Compound, Symmetry, Case, Method, Remark, Electron affinity [eV]
MgGa₂SnAs₄, I-42m, "(1 0 1) surface plane, terminated by a half-occupied layer of Mg over As, from the bulk band edges", HSE06, -, 3.80
BOS, P1, "(0 1 -1) surface plane, terminated by O over O and 2 B, from the bulk band edges", r2SCAN+rVV10, -, 4.53
SrZn(CO₃)₂, R-3, "(0001) surface plane, terminated by a half-occupied layer of Zn over CO₃, from the bulk band edges", HSE06, -, 1.60
c-Zr3N4, I-43d, "(100) surface, ending in half a plane of Zr over 2 N, from the bulk band edges", HSE06, -, 2.17
Li₂Ti₆O₁₃, C2/m, "(0 1 0) surface plane, terminated by Li₂Ti₆O₁₃ over Li₂Ti₆O₁₃, from the bulk band edges", r2SCAN, -, 3.82
BaTa₂O₃(PO₄)₂, R-3m, "(0001) surface plane, terminated by a half-occupied layer of Ba over O, from the bulk band edges", r2SCAN, -, 1.94
MnAlCrO₄, Imma, "(0 0 1) surface plane, terminated by a half-occupied layer of Mn over 2 O and 2 Cr, from the bulk band edges", r2SCAN+U, -, 1.94
BaMg₂OsH₈, P4₂/mmc, "(1 0 2) surface plane, terminated by a half-occupied layer of H over Mg, from the bulk band edges", r2SCAN, -, 2.43
CaZn₂P₂, P-3m1, "(0001) surface plane, terminated by Zn over P, from the bulk band edges", r2SCAN, -, 3.44
Ba₂Cd(HPO₄)₂(H₂PO₄)₂, P2₁/c, "(0 1 1) surface plane, terminated by H (out of BaHO₂) over BaO₂ (out of BaHO₂) and HO, from the bulk band edges", HSE06, -, 0.70
Ge₂TeSe, R-3m, "(0001) surface plane, terminated by a half-occupied layer of Ge over Se, from the bulk band edges", r2SCAN, -, 3.97
Tl₂Se₃, C2/c, "(0 0 1) surface plane, terminated by a half-occupied layer of Se over Se and Tl, from the bulk band edges", r2SCAN+rVV10, -, 3.99
CaVO₃, P-1, "(0 1 0) surface plane, terminated by O over VO, from the bulk band edges", HSE06, -, 4.53
SrLaO₂(O₂), Cm, "(1 1 0) surface plane, terminated by O over O and Sr, from the bulk band edges", HSE06, -, 3.79
Sr₃GaRhO₆, R-3c, "(10-11) surface plane, terminated by a half-occupied layer of Rh over O, from the bulk band edges", HSE06, -, 0.66
Nd₃CuGeS₇, P6₃, "(10-10) surface plane, terminated by S over S and Nd, from the bulk band edges", r2SCAN, 4f levels left out, 3.80
In₂BP₃O₁₂, P6₃/m, "(10-12) surface plane, terminated by O (out of InO) over a half-occupied layer of O, a half-occupied layer of O, a half-occupied layer of O, a half-occupied layer of O, P, P, In (out of InO) and 2 O, from the bulk band edges", r2SCAN, -, 4.80
LuNb6Cl18, R-3, "(10-11) surface, ending in Cl over Lu, from the bulk band edges", HSE06, -, 5.22
MnHfO₃, R-3, "(0001) surface plane, terminated by Mn over 3 O, from the bulk band edges", r2SCAN+U, -, 0.99
TlTmS₂, R-3m, "(10-110) surface plane, terminated by S over TlTm, from the bulk band edges", r2SCAN+rVV10, 4f levels left out, 3.25
In2VO5, Pna21, "(100) surface, ending in O over In, O, O and InV, from the bulk band edges", r2SCAN+U, -, 4.68
Ag₂CdGeTe₃Se, Cm, "(0 1 0) surface plane, terminated by AgTe over AgTe, from the bulk band edges", HSE06, -, 5.08
MgSO₄, Cmcm, "(1 1 0) surface plane, terminated by O over S and 2 O, from the bulk band edges", HSE06, -, 3.87
ZnBeSe₂, Cm, "(1 1 -3) surface plane, terminated by ZnBeSe over Se, from the bulk band edges", HSE06, -, 2.67
marcasite-type RuSb₂, Pnnm, "(1 1 0) surface plane, terminated by Sb over Sb and 2 Ru, from the bulk band edges", HSE06, -, 4.38
VO₂, Pca2₁, "(1 1 0) surface plane, terminated by O over V, from the bulk band edges", HSE06, -, 4.60
CsHg₅Cl₁₁, C2/m, "(1 1 0) surface plane, terminated by Cl over Cl and Hg, from the bulk band edges", r2SCAN+rVV10, -, 4.30
BaFe₂(PO₄)₂, P1, "(0 0 1) surface plane, terminated by a half-occupied layer of Ba over O, P and 3 O, from the bulk band edges", r2SCAN+U, -, 0.53
fergusonite NdNbO₄, -, "(0 1 0) surface plane, terminated by 2 O over Nd, from the bulk band edges", r2SCAN, 4f levels left out, 3.08
tetragonal BaO₂, -, "(0 0 1) surface plane, terminated by O over Ba, from the bulk band edges", r2SCAN, -, 1.89
Zn₄Ta₂O₉, P-3c1, "(10-10) surface plane, terminated by Zn₂O₂ over O, from the bulk band edges", r2SCAN, -, 2.98
Zn₂OS, I-42d, "(1 0 1) surface plane, terminated by a half-occupied layer of Zn over S, from the bulk band edges", HSE06, -, 4.25